First-principles data

When ordered MgTe<sub>0.25</sub>Se<sub>0.75</sub> in I-42m is calculated with r²SCAN+rVV10, the shear modulus is 16 GPa and the E-modulus is 43 GPa.
We ran r2SCAN meta-GGA on WMo2C2O2 in R-3m and found that its shear modulus is 65 GPa and its E-modulus is 166 GPa.
When Ta<sub>2</sub>Zr<sub>3</sub>C<sub>2</sub>N<sub>2</sub> in P-3m1 is calculated with r2SCAN meta-GGA, the shear modulus is 154 GPa and the E-modulus is 384 GPa.
We ran r²SCAN+rVV10 on Nb<sub>6</sub>ZnCu<sub>4</sub>Rb<sub>12</sub>Te<sub>24</sub> in C2 and found that its shear modulus is 6 GPa and its E-modulus is 16 GPa.
We ran r2SCAN meta-GGA on SnBa<sub>2</sub>B<sub>6</sub>S<sub>12</sub> in R-3 and found that its shear modulus is 11 GPa and its E-modulus is 30 GPa.
When TaPdBaKO<sub>6</sub> in R3m is calculated with r²SCAN+rVV10, the shear modulus is 62 GPa and the E-modulus is 162 GPa.
When CuLaBaS<sub>3</sub> in Pnma is calculated with r2SCAN meta-GGA, the shear modulus is 35 GPa and the E-modulus is 89 GPa.
When Sr53Sn27 in F-43m is calculated with r2SCAN meta-GGA, the shear modulus is 15 GPa and the E-modulus is 38 GPa.
When BaSrCu2 in Pmmn is calculated with r2SCAN meta-GGA, the shear modulus is 9 GPa and the E-modulus is 21 GPa.
When Nb<sub>5</sub>KO<sub>8</sub> in C2/m is calculated with r2SCAN meta-GGA, the shear modulus is 67 GPa and the E-modulus is 171 GPa.
We ran r²SCAN+U on V<sub>3</sub>P<sub>2</sub>O<sub>8</sub> in Pca2<sub>1</sub> and found that its shear modulus is 55 GPa and its E-modulus is 141 GPa.
When NbBiK<sub>2</sub>O<sub>6</sub> in R-3 is calculated with r2SCAN meta-GGA, the shear modulus is 30 GPa and the E-modulus is 80 GPa.
When AlGaS<sub>3</sub> in Cc is calculated with r²SCAN+rVV10, the shear modulus is 27 GPa and the E-modulus is 67 GPa.
We ran r2SCAN meta-GGA on Hg<sub>3</sub>CdIn<sub>2</sub>O<sub>10</sub>B<sub>2</sub> in Pbam and found that its shear modulus is 35 GPa and its E-modulus is 95 GPa.
When Zr<sub>4</sub>C<sub>3</sub>O in Pm-3m is calculated with r2SCAN meta-GGA, the shear modulus is 173 GPa and the E-modulus is 416 GPa.
When Na<sub>2</sub>CN<sub>2</sub> in C2/m is calculated with r2SCAN meta-GGA, the shear modulus is 24 GPa and the E-modulus is 61 GPa.